Simulation summary

crystal, space group, system, theory, result
monoclinic NiSiS2Se, "C2/m, monoclinic", cell parameters taken from PdSiS2Se, OFR2, theoretical smallest direct gap 0.792 eV
tetragonal HfTa4W5, "P4/mmm, tetragonal", +1.2% [100]/[001] shear strain, MS-B86bl, density of states within about 0.2 eV of the Fermi level 0.885 states/eV per atom
tetragonal CoPt3Ni4, "P4/mmm, tetragonal", -, EAM (force field), elastic constant C44 90.17 GPa; Poisson's ratio (Hill average) 0.371; longitudinal speed of sound in a polycrystal 4.213 km/s; transverse speed of sound in a polycrystal 1.905 km/s; elastic Debye temperature 278.0 K
orthorhombic SrCaPt2Al6, "Amm2, orthorhombic", -, r²SCAN, theoretical band gap 0.0 eV